Simulation summary

- LaAgOSe [P4/nmm, #129], (1 0 0) facet, 10.2 Å film: MACE-MPA-0 (machine-learned potential) surface energy 0.80 J/m²
- CoPt2Ni2Si4 [P3m1, #156], (11-20) facet, 7.8 Å film: r²SCAN+rVV10 surface energy 1.90 J/m²
- Sc3Pd2Zn [P4/mmm], (110) surface, 9.3 Å film: PET-MAD-S 1.6 (machine-learned potential) surface energy 1.33 J/m²
- La3Zn2Al [P4/mmm, #123], (1 1 0) facet, 13.0 Å film: PET-OMat-S (machine-learned potential) surface energy 0.70 J/m²
- AgAuPdSn [F-43m, #216], (1 1 0) facet, 4.6 Å film: DFT (r2SCAN) (remark: doubtful: the cells may differ in a second way, such as a distortion that only some of them made, so their differences needn't come from the stated change) surface energy 0.78 J/m²
- MoNi2Si3 [R3m, #160], (11-20) facet, 3.7 Å film: DFT (r2SCAN) surface energy 1.82 J/m²
- MgSc4PdCu2 [R-3m], (11-20) surface, 4.7 Å film: DFT (r2SCAN) surface energy 1.21 J/m²
- NiCu4 [I4/mmm], (101) surface, 9.9 Å film: EAM (force field) surface energy 2.37 J/m²
- ordered Cs0.2Rb0.8Br [I4/mmm, #139], (1 0 0) facet, 9.8 Å film: PET-OMAD-S (machine-learned potential) surface energy 0.18 J/m²
- BaYNO [Pca21, #29], (1 1 0) facet, 10.9 Å film: HISS (remark: doubtful: it includes the strain energy of another functional's geometry) surface energy 0.70 J/m²
- BaCa6 [R-3, #148], (11-20) facet, 8.2 Å film: MACE-MPA-0 (machine-learned potential) surface energy 0.43 J/m²
- LaGe [Cmcm, #63], (1 0 0) facet, 9.1 Å film: PET-OMat-S (machine-learned potential) surface energy 0.98 J/m²